Calculated properties

Task: estimate the GGA-PBEsol result for the (001) facet of tetragonal Ti2Nb (#139) (8.7 Å film).
Answer: E_surf 1.74 J/m²

Q: What does r²SCAN give for orthorhombic Ir4CoRu4 (#44)?
A: The mean density of states in a window of roughly ±0.4 eV centred on EF is 0.921 states/eV per atom.